Simulation summary

A neutral Ti-on-Ge antisite in Ti3Ta2Ge3 (P63/mcm) (32-atom cell, from the pure elements) was studied in TM (remark: doubtful: it includes the strain energy of another functional's geometry), where its formation energy E_f equals 2.53 eV. Neutral interstitial Ir (Ir_{i}) in YZrIr (P31m, #157) (supercell of 27 atoms) was studied in DFT-r2SCAN, where its maximum change in position of a host atom equals 1.879 Å. Within rev-vdW-DF2, the (010) surface of Rh2AgZn3 (Cmmm, #65) (19.0 Å thin film) is found to have a vacuum work function of 4.98 eV. The (010) surface of InGaAsSb (Cm, #8) (10.8 Å thin film) was studied in r2SCAN+D3(BJ)-ATM, where its CBM depth below vacuum equals 3.99 eV. CaAg2Sn (Pmmn, #59) was studied in DFT-PBEsol, where its softest optical mode frequency at q = 0 (negative if unstable) equals 53.59 cm^-1. Within DFT-r2SCAN, a neutral Mg vacancy defect (v_{Mg}) in MgSc2Ru4Al (P4/mmm, #123) (supercell of 32 atoms) is found to have an electronic density of states near the Fermi level (within about 0.4 eV) of 0.991 states/eV per atom. Within r2SCAN+SOC, CaMgIn (P-62m, #189) (remark: doubtful) is found to have an electronic density of states near the Fermi level (within about 0.2 eV) of 0.517 states/eV per atom. Within DFT-r2SCAN, Ti incorporated on the Mn sublattice (Ti_{Mn}) in MnB (manganese monoboride) (I41/amd, #141) (site fraction 1/16) is found to have a substitution energy E_sub of -0.36 eV. Within DFT-HSE06, the (10-10) surface of NiRhF6 (R-3, #148) (5.7 Å thin film) is found to have a magnetization M of 0.25 μB/atom. Within DFT-PBEsol, Mg incorporated on the Ni sublattice (Mg_{Ni}) in B20 nickel monosilicide (P213, #198) (site fraction 1/16) is found to have a substitution energy E_sub of 2.62 eV. Ni incorporated on the Co sublattice (Ni_{Co}) in MoRuCoAl9 (R3, #146) (site fraction 1/4) was studied in DFT-PBEsol, where its substitution energy E_sub equals -0.40 eV. Within DFT-HSE06, Hf2CoAl8 (Cmmm, #65) is found to have an electronic density of states near the Fermi level (within about 0.4 eV) of 0.288 states/eV per atom. Within HLE16, a 2D sheet of Ga6Te3SeS2 (Cm, #8) (1 layer thick) (remark: doubtful) is found to have a valence band maximum below the vacuum level of 6.69 eV. Within rVV10, In2Ga4Te5Se (Cm) (remark: without LO-TO splitting) is found to have a highest optical phonon frequency at Γ of 256 cm^-1. Within DFT-r2SCAN, Co4GaSe8 (F-43m) is found to have an atomic volume of 19.5 Å³/atom. Within DFT-r2SCAN, Zr3CN2 (P-6m2, #187) is found to have a heat of formation of -1.58 eV/atom. The (11-20) surface of KLi2AsBr6 (R-3, #148) (6.7 Å thin film) was studied in PET-OMAD-S (machine-learned potential), where its specific surface energy equals 0.11 J m-2. The (001) surface of Pd2AuCu2 (C2/m, #12) (4.3 Å thin film) was studied in DFT-PBEsol, where its specific surface energy equals 1.97 J m-2. Cd incorporated on the Tl sublattice (Cd_{Tl}) in cubic perovskite MgTlF3 (site fraction 1/8) was studied in DFT-HSE06, where its calculated widest band gap in the vicinity of the Fermi level equals 2.256 eV, its calculated occupied-unoccupied gap equals 1.356 eV, its M_tot per cell equals 1 μ_B and its highest spin moment of any atom equals 0.523 μ_B. A thin (100)-oriented layer of FePd2Cu (thickness ≈ 8 Å, indexed as {110} in the underlying tetragonal cell) was studied in DFT-r2SCAN, where its magnetization M equals 1.02 μB/atom. Within r2SCAN+rVV10, the (10-11) surface of W7Co6 (R-3m, #166) (4.1 Å thin film) is found to have a vacuum work function of 4.67 eV. The (110) surface of MgSc5Ir4 (P4/mmm, #123) (6.6 Å thin film) was studied in DFT-PBEsol, where its vacuum work function equals 3.94 eV. β1-trinickel silicide was studied in SCAN+rVV10, where its electronic density of states near the Fermi level (within about 0.4 eV) equals 0.583 states/eV per atom. Ca3Mg2Au3 (P-31m, #162) was studied in DFT-HSE06, where its electronic density of states near the Fermi level (within about 0.4 eV) equals 0.447 states/eV per atom. The (010) surface of Mg3Se2Te (Cc, #9) (6.5 Å thin film) was studied in HISS, where its calculated bandgap equals 3.67 eV. Within rev-vdW-DF2, neutral N at an interstitial site (N_{i}) in PdCu3 (P63/mmc, #194) (supercell size: 24 atoms, chemical potential limit: Pd-rich) (remark: doubtful: it includes the strain energy of another functional's geometry) is found to have a formation energy E_f of 1.62 eV. Within SevenNet-l3i5 (machine-learned potential), Sr2PbSnO (P4/mmm, #123) is found to have a Debye temperature from elastic constants of 186.8 K. A neutral Ni vacancy (next to 1 Ge and 11 Ni) in Ni8Ge (I4/mmm) (27-atom cell) was studied in DFT-r2SCAN, where its mean outward relaxation of the nearest neighbours around the defect equals -0.024 Å and its maximum change in position of a host atom equals 0.056 Å. Within PBEsol+DMFT, Rb2Mn3S4 (Ibam, #72) (remark: not the ground state) is found to have a largest long-lived d-shell local moment in the paramagnetic state of 4.755 μ_B and an instantaneous d-shell moment (maximum over sites) of 4.781 μ_B. The (11-20) surface of CaY3 (P-6m2, #187) (7.2 Å thin film) was studied in DFT-PBEsol, where its specific surface energy equals 0.94 J m-2. Sc substituting for Ba (site 2 of 3) in Ba3SrRu4O12 (Pm) (1 in 6) was studied in DFT-PBEsol, where its electronic density of states near the Fermi level (within about 0.4 eV) equals 0.589 states/eV per atom, its DOS spin polarization near EF equals -13.32 % and its highest spin moment of any atom equals 0.787 μ_B. Within SevenNet-l3i5 (machine-learned potential), a neutral Si vacancy defect (v_{Si}) (site 1 of 2) in NaPd3Si2 (Imm2, #44) (36-atom supercell, referenced to the pure elements) is found to have a formation energy E_f of 1.62 eV.